gaseous Ga(NEtMe), name: (ethylmethylamido)gallium by ωB97M-V//ωB97X-D3(BJ) (remark: not checked against measurements) => IP_ad 7.29 eV
gaseous ZnMe(CH2tBu), name: methyl(neopentyl)zinc by B2GP-PLYP-D3(BJ)//ωB97X-D3(BJ) (remark: not checked against measurements) => IP_ad 8.25 eV
gaseous AlMe2, name: dimethylaluminium by PBE0-D3(BJ)//ωB97X-D3(BJ) => IP_ad 6.20 eV
gaseous GaMe2Et, name: ethyldimethylgallium by B2GP-PLYP-D3(BJ)//ωB97X-D3(BJ) (remark: not checked against measurements) => IP_ad 8.05 eV
gaseous (CH3)2SiOSi(CH3)2OSi(CH3)3 by ωB97M-V//ωB97X-D3(BJ) (remark: not checked against measurements) => IP_ad 5.41 eV
gaseous CHCO by ωB97M-V//ωB97X-D3(BJ) (remark: not checked against measurements) => IP_ad 9.82 eV
gaseous GeOF, name: fluorooxogermanium by ωB97M-V//ωB97X-D3(BJ) (remark: not checked against measurements) => IP_ad 10.36 eV, vertical electron affinity EA_v 3.11 eV, AEA 3.32 eV, vertical detachment energy (VDE) of the anion 3.49 eV
gaseous V(O)H3, name: trihydridooxovanadium by r2SCAN-D4//ωB97X-D3(BJ) (remark: not checked against measurements; lacks the spin-orbit correction) => ionization energy (adiabatic, cation rearranged) 7.82 eV
gaseous Si2, name: disilicon by CCSD(T)//ωB97X-D3(BJ) => IP_ad 7.86 eV, AEA 2.12 eV
gaseous ReO2(NMe2), name: (dimethylamido)dioxorhenium by B2GP-PLYP-D3(BJ)//ωB97X-D3(BJ) (remark: not checked against measurements) => IP_ad 8.34 eV, vertical electron affinity EA_v 0.39 eV, AEA 1.13 eV, vertical detachment energy (VDE) of the anion 2.30 eV
gaseous Ge(SiCl3)Cl3, name: trichloro(trichlorosilyl)germane by B2GP-PLYP-D3(BJ)//ωB97X-D3(BJ) (remark: not checked against measurements) => IP_ad 9.94 eV, vertical electron affinity EA_v 0.34 eV, AEA 1.77 eV, vertical detachment energy (VDE) of the anion 3.61 eV
gaseous FeF2(CO)3, name: tricarbonyldifluoroiron by PBE0-D3(BJ)//ωB97X-D3(BJ) (remark: not checked against measurements; a ground state's spin is unsure) => IP_ad 8.69 eV, AEA 2.07 eV, vertical detachment energy (VDE) of the anion 3.25 eV
gaseous WF5(OiPr), name: pentafluoro(isopropoxo)tungsten by B2GP-PLYP-D3(BJ)//ωB97X-D3(BJ) (remark: not checked against measurements; the ion is at best metastable) => IP_ad 10.69 eV
gaseous CClBr3, name: tribromochloromethane by PBE0-D3(BJ)//ωB97X-D3(BJ) (remark: not checked against measurements; the ion is at best metastable) => ionization energy (adiabatic, cation rearranged) 9.92 eV
gaseous OF2, name: oxygen difluoride by B2GP-PLYP-D3(BJ)//ωB97X-D3(BJ) => IP_ad 13.10 eV
gaseous Fe(CO)3(NMe3), name: tricarbonyl(trimethylamine)iron by ωB97M-V//ωB97X-D3(BJ) (remark: not checked against measurements; a ground state's spin is unsure) => IP_ad 5.93 eV
gaseous NbF3(NHMe), name: trifluoro(methylamido)niobium by ωB97M-V//ωB97X-D3(BJ) (remark: not checked against measurements) => IP_ad 7.18 eV
gaseous HfCl(NEtMe), name: chloro(ethylmethylamido)hafnium by ωB97M-V//ωB97X-D3(BJ) (remark: not checked against measurements; the spin-orbit correction may lower a closed shell slightly too much) => ionization energy (adiabatic, cation rearranged) 6.25 eV
gaseous CuCl(C2H4), name: chloro(ethylene)copper by B2GP-PLYP-D3(BJ)//ωB97X-D3(BJ) (remark: not checked against measurements; the double hybrid and the other functionals disagree; an electronic state is unsure) => IP_ad 10.47 eV
gaseous NFBr2, name: dibromofluoroamine by r2SCAN-D4//ωB97X-D3(BJ) (remark: not checked against measurements) => IP_ad 9.67 eV, vertical electron affinity EA_v 1.34 eV, adiabatic EA (large bond elongation in the anion) 2.68 eV, vertical detachment energy of the anion (strongly elongated geometry) 3.45 eV
gaseous FeCl3, name: iron trichloride by PBE0-D3(BJ)//ωB97X-D3(BJ) (remark: not checked against measurements; a ground state's spin is unsure) => IP_ad 10.99 eV
gaseous C8H11 (SMILES C[C](C)C1=CC=CC1) by ωB97M-V//ωB97X-D3(BJ) (remark: not checked against measurements) => IP_ad 6.31 eV
gaseous LaCl(OMe), name: chloro(methoxo)lanthanum by ωB97M-V//ωB97X-D3(BJ) (remark: not checked against measurements) => IP_ad 5.23 eV
gaseous ScF, name: scandium monofluoride by ωB97M-V//ωB97X-D3(BJ) (remark: spin-contaminated) => IP_ad 6.46 eV
gaseous Ru(allyl)Br, name: (allyl)bromoruthenium by CCSD(T)//ωB97X-D3(BJ) (remark: not checked against measurements; a ground state's spin is unsure) => IP_ad 7.91 eV
gaseous GeOCl2, name: dichlorooxogermanium by ωB97M-V//ωB97X-D3(BJ) (remark: not checked against measurements) => IP_ad 10.30 eV, vertical electron affinity EA_v 1.03 eV, AEA 2.60 eV, vertical detachment energy (VDE) of the anion 3.81 eV
gaseous CFClBr, name: bromochlorofluoromethyl radical by r2SCAN-D4//ωB97X-D3(BJ) => IP_ad 8.12 eV
gaseous InBr2(NHMe2), name: dibromo(dimethylamine)indium by ωB97M-V//ωB97X-D3(BJ) (remark: not checked against measurements) => IP_ad 6.60 eV
gaseous InH3(OMe2), name: (dimethyl ether)trihydridoindium by CCSD(T)//ωB97X-D3(BJ) (remark: not checked against measurements; DFT may falsely share the charge between the ion's pieces) => ionization energy (adiabatic, cation rearranged) 8.59 eV
gaseous Ru(MeCp), name: (methylcyclopentadienyl)ruthenium by CCSD(T)//ωB97X-D3(BJ) (remark: not checked against measurements) => IP_ad 5.49 eV, vertical electron affinity EA_v 0.60 eV
gaseous AsI3, name: arsenic triiodide by PBE0-D3(BJ)//ωB97X-D3(BJ) (remark: not checked against measurements) => IP_ad 8.80 eV, AEA 2.28 eV
gaseous YMe(OH), name: hydroxo(methyl)yttrium by ωB97M-V//ωB97X-D3(BJ) (remark: not checked against measurements) => IP_ad 5.62 eV